Calculated properties

HSE06-D3//r²SCAN+rVV10 predicts that BuPO3H2 adsorbed on α-cristobalite SiO2(101) with 4.9 single silanols per nm² (associative (non-dissociative) adsorption at 0.61 nm⁻²) (remark: the same calculation in r2SCAN+rVV10 missed its lab check) has an adsorption energy, negative when adsorption is favourable of -1.44 eV.

ωB97M-V//r²SCAN+rVV10 gives Si(OMe)4 adsorbed on hydroxylated α-Al2O3(0001), with 15.3 bridging OH per nm² (coverage 0.73 per nm², intact) (remark: not checked against measurements) an adsorption energy, negative when adsorption is favourable of -0.90 eV.

r²SCAN+rVV10 predicts that SF6 on the bare (101) surface of anatase TiO2 (associative (non-dissociative) adsorption at 0.86 nm⁻²) (remark: not checked against measurements) has an adsorption energy, negative when adsorption is favourable of -0.36 eV.

rev-vdW-DF2//r²SCAN+rVV10 gives Ti(NMe2)4 adsorbed on Si(100)-(2×1), with one Cl on each dimer atom (associative (non-dissociative) adsorption at 0.85 nm⁻²) (remark: not checked against measurements; the gap nearly closes, so it's sensitive to the cell and method) an adsorption energy, negative when adsorption is favourable of -0.54 eV.

r²SCAN+rVV10//rev-vdW-DF2 predicts that the cyclic surface species cyclo[CH2CH2CH2CHCH] on the mixed aluminum/nickel-terminated NiAl(110) face (remark: the same calculation in rev-vdW-DF2 missed its lab check) has a surface binding energy of the adsorbate, E_b (negative if bound) of -0.57 eV and a ΔE_f [CH4(g)/H2(g) reference] of 4.85 eV.

RPBE//rev-vdW-DF2 predicts that C6H6 adsorbed on Mo(110) with an O precoverage of 11.4 nm⁻² (surface cell area 1.75 nm²) (remark: the same calculation in rev-vdW-DF2 missed its lab check on clean surfaces; the layer has a lower arrangement that the search missed) has a surface binding energy of the adsorbate, E_b (negative if bound) of 1.09 eV.

rev-vdW-DF2//r²SCAN+rVV10 predicts that ZnEt2 adsorbed on hydroxylated monoclinic HfO2(-111), with 2.3 terminal OH, 2.3 bridging OH and 2.3 H2O per nm² (associative (non-dissociative) adsorption at 0.76 nm⁻²) (remark: not checked against measurements) has an adsorption energy, negative when adsorption is favourable of -0.63 eV.

r²SCAN+rVV10 predicts that ClF3 adsorbed on TiN(111) terminated by a complete O layer on the sites of the next N layer (associative (non-dissociative) adsorption at 1.08 nm⁻²) (remark: not checked against measurements; an idealized termination; at best metastable, as a reacted form is lower in r2SCAN+rVV10) has an adsorption energy, negative when adsorption is favourable of -0.37 eV.

rev-vdW-DF2 gives HCl adsorbed on Ir(111) with an Cl precoverage of 6.8 nm⁻² (surface cell area 1.03 nm²) (remark: this method missed its lab check on clean surfaces; an adsorbed state may be short-lived) a surface binding energy of the adsorbate, E_b (negative if bound) of -0.31 eV.

rev-vdW-DF2 predicts that SiCl2/RuAl(110), clean surface (associative (non-dissociative) adsorption at 1.00 nm⁻²) (remark: the same calculation in r2SCAN+rVV10 missed its lab check; at best metastable, as a reacted form is lower in r2SCAN+rVV10) has an adsorption energy, negative when adsorption is favourable of -3.25 eV.

rev-vdW-DF2//r²SCAN+rVV10 gives (benzene)(1,3-cyclohexadiene)ruthenium adsorbed on β-Si3N4(0001) with 6.0 F and 6.0 NH per nm² (associative (non-dissociative) adsorption at 0.67 nm⁻²) (remark: not checked against measurements) an adsorption energy, negative when adsorption is favourable of -0.55 eV.

rev-vdW-DF2 predicts that SiHCl3 on bare NiSi(010), Miller indices referred to the Pnma cell with b as the short axis (associative (non-dissociative) adsorption at 0.89 nm⁻²) (remark: not checked against measurements; may include a relaxation of the slab itself; the thin slab distorts; the surface is metastable, as it has a lower form; at best metastable, as a reacted form is lower in r2SCAN+rVV10) has an adsorption energy, negative when adsorption is favourable of -1.24 eV.

rev-vdW-DF2 gives Al(CH3)3 adsorbed on CH3-precovered Rh(111) with 7.0 CH3 per nm² (surface cell area 1.01 nm²) (remark: this method missed its lab check on clean surfaces) a surface binding energy of the adsorbate, E_b (negative if bound) of -0.48 eV.

r²SCAN+rVV10 gives MeNH2 adsorbed on bare cubic TaN(100), distorted (coverage 0.65 per nm², intact) (remark: this method missed its lab check; the thin slab distorts; the surface is metastable, as it has a lower form) an adsorption energy, negative when adsorption is favourable of -1.56 eV.

rev-vdW-DF2//r²SCAN+rVV10 gives ZnEt2 adsorbed on fluorinated bixbyite In2O3(111), with 3.4 bridging F per nm² (associative (non-dissociative) adsorption at 0.56 nm⁻²) (remark: not checked against measurements; at best metastable, as a reacted form is lower in r2SCAN+rVV10; a bond of the surface opens) an adsorption energy, negative when adsorption is favourable of -0.75 eV.

optB88-vdW//rev-vdW-DF2 predicts that RuO4 adsorbed on CO-precovered Ru(0001) with 7.9 CO per nm² (surface cell area 1.02 nm²) (remark: the same calculation in rev-vdW-DF2 missed its lab check on clean surfaces; a bond is so stretched that an adsorbate may be little more than its pieces; an adsorbed state may be short-lived; it may split as it lands; a ligand has nearly left the adsorbed molecule) has a surface binding energy of the adsorbate, E_b (negative if bound) of -3.31 eV and a change in adsorption energy relative to the clean surface (positive = weaker binding) of 1.38 eV.

r²SCAN+rVV10//rev-vdW-DF2 gives SiO(ads) on Al-terminated CuAl2(001), θ phase (remark: the same calculation in rev-vdW-DF2 missed its lab check) a surface binding energy of the adsorbate, E_b (negative if bound) of -2.97 eV and an E_f [H2O(g)/SiH4(g)/H2(g) reference] of -1.22 eV.

optB88-vdW//rev-vdW-DF2 gives atomic I adsorbed on Al/Sc-terminated Al3Sc(111) precovered with 13.8 Al per nm² (1.16 nm² cell) (remark: the same calculation in rev-vdW-DF2 missed its lab check on clean surfaces) a surface binding energy of the adsorbate, E_b (negative if bound) of -2.70 eV and a change in adsorption energy relative to the clean surface (positive = weaker binding) of 0.36 eV.

RPBE-D3//r²SCAN+rVV10 gives ZrCl4 adsorbed on germanium (100)-(2×1) terminated with one Cl per dimer atom (associative (non-dissociative) adsorption at 0.78 nm⁻²) (remark: not checked against measurements) an adsorption energy, negative when adsorption is favourable of -0.07 eV.

ωB97M-V//r²SCAN+rVV10 predicts that CF2 on a GaN(0001) slab with NH2 on three out of four top Ga atoms and NH3 on the others (associative (non-dissociative) adsorption at 0.95 nm⁻²) (remark: not checked against measurements; the slab has an unscreened polarization field; at best metastable, as a reacted form is lower in r2SCAN+rVV10) has an adsorption energy, negative when adsorption is favourable of -0.47 eV.